Calculated properties

PBEsol+D3(BJ) gives Li6Cl4IBr (Cmmm, #65) (remark: doubtful) an electron effective mass of 0.40 electron masses.

r2SCAN predicts that Zn2PBr (R3m, #160) (remark: doubtful: the gap is so narrow that the bands may be inverted) has an electron effective mass of 0.19 electron masses.